DFT results

Calculations on the reaction Hf(NEtMe)4 → C12H31HfN4* + H* (by C-H scission; Hf(NEtMe)4 = tetrakis(ethylmethylamido)hafnium) at a full inhibitor layer of ethanol (bound by EtOH → C2H5O* + ½ H2; 5.7 per nm²) on bare Ru(0001) (1.57 nm² cell, gas at 10 Pa) with transition-state theory on optB88-vdW//r²SCAN+rVV10 (remark: not checked against measurements; an unconfirmed saddle; the inhibitors move aside, over an unknown barrier; with estimated vibrations) yield a Arrhenius activation energy of the reaction from the adsorbed state (250 °C) of 1.61 eV, a log10 of the rate constant of the reaction from the adsorbed state in s⁻¹ (250 °C) of -5.7 and a log10 of the reaction probability per collision (250 °C) of -18.2.

With transition-state theory on optB88-vdW//r²SCAN+rVV10, we obtain for the reaction O-H* + Mo(cht)(CO)3 → O-Mo(CO)3(cht·H)* (Mo(cht)(CO)3 = tricarbonyl(cycloheptatriene)molybdenum) at a full inhibitor layer of (dimethylamino)trimethylsilane (bound by SiMe3(NMe2) + H* → SiC3H9* + C2H7N; 2.8 per nm²) on amorphous SiO2 with 4.1 OH/nm² (1.45 nm² cell, gas at 10 Pa) (remark: not checked against measurements; an upper limit; from a constrained structure, not a true saddle; one patch of a glass that a learned potential made; the slab has a lower form; the true top may be higher; with estimated vibrations) a Arrhenius activation energy of the reaction from the adsorbed state (250 °C) of 2.25 eV, a log10 of the rate constant of the reaction from the adsorbed state in s⁻¹ (250 °C) of -9.0 and a log10 of the reaction probability per collision (250 °C) of -20.0.

Calculations on the reaction [C5H7O2]* + Mo(C6H6)2 → [C5H7O2]Mo(C6H6)* + C6H6 at a full inhibitor layer of acetylacetone (enol) (bound by Hacac → C5H7O2* + ½ H2; 3.4 per nm²), less one molecule per cell, on pristine TiN(100) (1.78 nm² cell, gas at 10 Pa) with transition-state theory on optB88-vdW//r²SCAN+rVV10 (remark: not checked against measurements; from a constrained structure, not a true saddle; its electronic state is in doubt; the top may be a constrained point on the way into the layer; with estimated vibrations) yield a Arrhenius activation energy of the reaction from the adsorbed state (250 °C) of 1.61 eV and a log10 of the rate constant of the reaction from the adsorbed state in s⁻¹ (250 °C) of -2.8.

Calculations on the reaction N-H* + MoCl5 → N-MoCl4* + HCl at a full inhibitor layer of HCOOH (bound by HCOOH + NH2* → CHO2* + NH3; 4.3 per nm²), less one molecule per cell, on amorphous Si3N4 with 4.3 NH2 and 4.3 NH per nm² (1.16 nm² cell, gas at 10 Pa) with transition-state theory on r²SCAN+rVV10 (remark: not checked against measurements; its edge-sharing tetrahedra may be unusually reactive; one patch of a glass that a learned potential made; the slab has a lower form; with estimated vibrations) yield a Arrhenius activation energy of the reaction from the adsorbed state (400 °C) of 1.35 eV, a log10 of the prefactor of the reaction from the adsorbed state in s⁻¹ (400 °C) of 13.2, a log10 of the rate constant of the reaction from the adsorbed state in s⁻¹ (400 °C) of 3.1, a log10 of the reverse rate constant in s⁻¹ (400 °C) of 4.6 and a log10 of the reaction probability per collision (400 °C) of -4.9.

Calculations on the reaction APTES → C9H22NO3Si* + H* (by C-H scission; APTES = (3-aminopropyl)triethoxysilane) on bare W(110) (1.13 nm² cell, gas at 10 Pa) with transition-state theory on r²SCAN+rVV10 (remark: this method missed its lab check on sticking probabilities; with estimated vibrations) yield a Arrhenius activation energy of the reaction from the adsorbed state (250 °C) of 0.25 eV, a log10 of the prefactor of the reaction from the adsorbed state in s⁻¹ (250 °C) of 12.8, a log10 of the rate constant of the reaction from the adsorbed state in s⁻¹ (250 °C) of 10.4, a log10 of the reverse rate constant in s⁻¹ (250 °C) of 3.2 and a log10 of the reaction probability per collision (250 °C) of 0.0.

With transition-state theory on r²SCAN+rVV10, we obtain for the reaction O-H* + AlMe3 → O-AlMe2* + CH4 (AlMe3 = trimethylaluminium) at a full inhibitor layer of acetic acid (bound by AcOH + OH* → C2H3O2* + H2O; 5.4 per nm²) on amorphous Al2O3 with 7.2 OH/nm² (1.11 nm² cell, gas at 10 Pa) (remark: not checked against measurements; from a constrained structure, not a true saddle; one patch of a glass that a learned potential made; the reference layer relaxed to a lower form; the slab has a lower form; with estimated vibrations) a Arrhenius activation energy of the reaction from the adsorbed state (250 °C) of 1.30 eV, a log10 of the prefactor of the reaction from the adsorbed state in s⁻¹ (250 °C) of 13.1, a log10 of the rate constant of the reaction from the adsorbed state in s⁻¹ (250 °C) of 0.6, a log10 of the reverse rate constant in s⁻¹ (250 °C) of 7.8 and a log10 of the reaction probability per collision (250 °C) of -5.8.

With transition-state theory on ωB97M-V//r²SCAN+rVV10, we obtain for the reaction Ge-H* + GeH4 → Ge-GeH3* + H2 on Si0.5Ge0.5(100)-(2×1), with one H on each dimer atom (1.22 nm² cell, gas at 10 Pa) (remark: r2SCAN+rVV10 missed its lab check on sticking probabilities; one random arrangement of the alloy) a Arrhenius activation energy of the reaction from the adsorbed state (250 °C) of 2.38 eV, a log10 of the rate constant of the reaction from the adsorbed state in s⁻¹ (250 °C) of -10.7, a log10 of the reverse rate constant in s⁻¹ (250 °C) of -16.0 and a log10 of the reaction probability per collision (250 °C) of -23.0.

Calculations on the reaction O-H* + Hf(MeCp)2Me2 → O-Hf(MeCp)2Me* + CH4 (Hf(MeCp)2Me2 = dimethylbis(methylcyclopentadienyl)hafnium) on amorphous TiO2 with 4.1 OH/nm² (1.46 nm² cell, gas at 10 Pa) with transition-state theory on r²SCAN+rVV10 (remark: this method missed its lab check on sticking probabilities; one patch of a glass that a learned potential made) yield a Arrhenius activation energy of the reaction from the adsorbed state (250 °C) of 0.24 eV, a log10 of the prefactor of the reaction from the adsorbed state in s⁻¹ (250 °C) of 11.8, a log10 of the rate constant of the reaction from the adsorbed state in s⁻¹ (250 °C) of 9.5, a log10 of the reverse rate constant in s⁻¹ (250 °C) of -10.4 and a log10 of the reaction probability per collision (250 °C) of 0.0.

Calculations on the reaction Hf(NMe2)4 → C8H23HfN4* + H* (by C-H scission; Hf(NMe2)4 = tetrakis(dimethylamido)hafnium) at a full inhibitor layer of aniline (bound by aniline → C6H6N* + H*; 4.5 per nm²) on clean C54-TiSi2(001) surface (1.57 nm² cell, gas at 10 Pa) with transition-state theory on rev-vdW-DF2//r²SCAN+rVV10 (remark: not checked against measurements; a higher saddle may lie on the way; the inhibitors move aside, over an unknown barrier; the slab has a lower form; with estimated vibrations) yield a Arrhenius activation energy of the reaction from the adsorbed state (250 °C) of 2.83 eV, a log10 of the rate constant of the reaction from the adsorbed state in s⁻¹ (250 °C) of -19.2, a log10 of the reverse rate constant in s⁻¹ (250 °C) of 1.6 and a log10 of the reaction probability per collision (250 °C) of -34.2.

Calculations on the reaction MoO2(acac)2 → C10H13MoO6* + H* (by C-H scission; MoO2(acac)2 = bis(acetylacetonato)dioxomolybdenum) at a full inhibitor layer of (dimethylamino)trimethylsilane (bound by SiMe3(NMe2) → SiC5H14N* + ½ H2; 2.0 per nm²), less one molecule per cell, on clean (110) surface of molybdenum (1.54 nm² cell, gas at 10 Pa) with transition-state theory on optB88-vdW//r²SCAN+rVV10 (remark: not checked against measurements; its electronic state is in doubt; with estimated vibrations) yield a Arrhenius activation energy of the reaction from the adsorbed state (250 °C) of 0.22 eV, a log10 of the rate constant of the reaction from the adsorbed state in s⁻¹ (250 °C) of 11.0, a log10 of the reverse rate constant in s⁻¹ (250 °C) of 6.8 and a log10 of the reaction probability per collision (250 °C) of 0.0.

With transition-state theory on r²SCAN+rVV10, we obtain for the reaction N-H* + Ru(EtCp)2 → N-Ru(EtCp)* + EtCpH (Ru(EtCp)2 = bis(ethylcyclopentadienyl)ruthenium) on AlN(0001) with θ(NH2) = 0.75 and θ(NH3) = 0.25 per top-layer Al atom (1.00 nm² cell, gas at 10 Pa) (remark: this method missed its lab check on sticking probabilities; a lower path may exist; crowded by its periodic images; the polar slab has an unscreened field) a Arrhenius activation energy of the reaction from the adsorbed state (250 °C) of 3.41 eV, a log10 of the prefactor of the reaction from the adsorbed state in s⁻¹ (250 °C) of 12.9 and a log10 of the rate constant of the reaction from the adsorbed state in s⁻¹ (250 °C) of -20.0.

Calculations on the reaction O-H* + Hf(NMe2)4 → O-Hf(NMe2)3* + HNMe2 (Hf(NMe2)4 = tetrakis(dimethylamido)hafnium) at a full inhibitor layer of butylamine (bound by BuNH2 + OH* → C4H10N* + H2O; 4.2 per nm²), less one molecule per cell, on amorphous HfO2 with 6.7 OH/nm² (1.19 nm² cell, gas at 10 Pa) with transition-state theory on rev-vdW-DF2//r²SCAN+rVV10 (remark: not checked against measurements; from a constrained structure, not a true saddle; one patch of a glass that a learned potential made; the top may be a constrained point on the way into the layer; with estimated vibrations) yield a Arrhenius activation energy of the reaction from the adsorbed state (250 °C) of 0.68 eV, a log10 of the rate constant of the reaction from the adsorbed state in s⁻¹ (250 °C) of 1.0 and a log10 of the reaction probability per collision (250 °C) of -11.9.

Calculations on the reaction Ru(tmm)(CO)3 → Ru(tmm)(CO)2* + CO* (Ru(tmm)(CO)3 = tricarbonyl(trimethylenemethane)ruthenium) at a full inhibitor layer of benzotriazole (bound by benzotriazole → C6H4N3* + ½ H2; 4.7 per nm²) on clean (111) surface of copper (1.48 nm² cell, gas at 10 Pa) with transition-state theory on optB88-vdW//r²SCAN+rVV10 (remark: not checked against measurements; a surface atom is drawn up, over an unknown barrier; from a constrained structure, not a true saddle; with estimated vibrations) yield a Arrhenius activation energy of the reaction from the adsorbed state (250 °C) of 2.68 eV, a log10 of the rate constant of the reaction from the adsorbed state in s⁻¹ (250 °C) of -12.8 and a log10 of the reaction probability per collision (250 °C) of -26.1.

Calculations on the reaction O-H* + RuO4 → O-RuO3(OH)* on a-Si2N2O with mixed termination (1.7 NH2 + 3.4 OH + 3.4 NH per nm²) (1.18 nm² cell, gas at 10 Pa) with transition-state theory on rev-vdW-DF2//r²SCAN+rVV10 (remark: this method missed its lab check on sticking probabilities; an electron probably moves on adsorption; its edge-sharing tetrahedra may be unusually reactive; one patch of a glass that a learned potential made; the slab has a lower form) yield a Arrhenius activation energy of the reaction from the adsorbed state (250 °C) of 0.90 eV, a log10 of the rate constant of the reaction from the adsorbed state in s⁻¹ (250 °C) of 3.1 and a log10 of the forward rate per site in s⁻¹, ignoring the reverse reaction (250 °C) of -5.0.

Calculations on the reaction GeH4 → GeH3* + H* (opening one of the surface's Si-Si bonds) on H-terminated Si(100)-(2×1), one H per surface dimer atom (1.18 nm² cell, gas at 10 Pa) with transition-state theory on r²SCAN+rVV10 (remark: this method missed its lab check on sticking probabilities) yield a Arrhenius activation energy of the reaction from the adsorbed state (250 °C) of 2.27 eV, a log10 of the prefactor of the reaction from the adsorbed state in s⁻¹ (250 °C) of 12.5, a log10 of the rate constant of the reaction from the adsorbed state in s⁻¹ (250 °C) of -9.4, a log10 of the reverse rate constant in s⁻¹ (250 °C) of -10.2 and a log10 of the reaction probability per collision (250 °C) of -22.7.

Calculations on the reaction O-H* + Ru(tmm)(CO)3 → O-Ru(CO)3(tmm·H)* (Ru(tmm)(CO)3 = tricarbonyl(trimethylenemethane)ruthenium) at a full inhibitor layer of trimethoxy(propyl)silane (bound by Si(nPr)(OMe)3 + H* → SiC5H13O2* + CH4O; 1.6 per nm²), less one molecule per cell, on amorphous Ta2O5 with 4.7 OH per nm² (1.27 nm² cell, gas at 10 Pa) with transition-state theory on HSE06-D3(BJ)//r²SCAN+rVV10 (remark: not checked against measurements; one patch of a glass that a learned potential made; the slab has a lower form; with estimated vibrations) yield a Arrhenius activation energy of the reaction from the adsorbed state (250 °C) of 1.17 eV, a log10 of the rate constant of the reaction from the adsorbed state in s⁻¹ (250 °C) of 1.5, a log10 of the reverse rate constant in s⁻¹ (250 °C) of 0.7 and a log10 of the forward rate per site in s⁻¹, ignoring the reverse reaction (250 °C) of -5.3.